First-principles data

Q: What does DFT (LDA) give for Hg at the Sc position in TlScS2 (No. 194) (under +1% of biaxial strain in the (0001) plane, 1 in 8) (remark: doubtful: it includes the strain energy of another functional's geometry)?
A: The substitution energy is 5.8 eV.

Task: estimate the DFT-PBEsol result for a neutral Sr-on-K antisite in KSrNbPO6 (F-43m) (40-atom cell, from the pure elements).
Answer: energy of formation -1.4 eV